When the reaction Hf-O + H2S → Hf-SH + H-O of one molecule with one Hf-O bond in vitreous HfSiO<sub>4</sub> (one bond picked for a low TS: Hf–O = 2.09 Å, attacked Hf CN 6 (O), leaving O CN 3 (Hf), angles to bond 97° and 151°, before the molecule approaches) is calculated with r2SCAN+rVV10 (remark: a learned potential made the glass), the Bader effective charge of the Hf being attacked is 2.58 e and the AIM charge on the departing oxygen atom is -1.31 e.